[r2SCAN] Ti₃ZrC₃N [R3m, #160], neutral missing Zr atom, 32-atom supercell, referenced to the pure elements: defect formation enthalpy ΔH_f = 6.48 eV
[PET-OMAD-S (machine-learned potential)] NbPt6Sn [P4/mmm], neutral Pt vacancy (next to 4 Nb and 8 Pt), 32-atom cell, from the pure elements: defect formation enthalpy ΔH_f = 1.87 eV
[WC] VNb₂HfN₄ [P3m1, #156], neutral missing N atom (next to 3 Hf and 3 Nb), 32-atom supercell, referenced to the pure elements (remark: doubtful: it includes the strain energy of another functional's geometry): defect formation enthalpy ΔH_f = 3.99 eV
[LDA] La₄Te₇ [Cmm2, #35], neutral missing Te atom (5-fold site), supercell of 33 atoms, under lanthanum-rich conditions (remark: doubtful: it includes the strain energy of another functional's geometry): defect formation enthalpy ΔH_f = 1.28 eV